- 3R-Lu2CCl2, +2% uniaxial strain parallel to [1-100]: LDA (VWN) computed band-gap energy 0.77 eV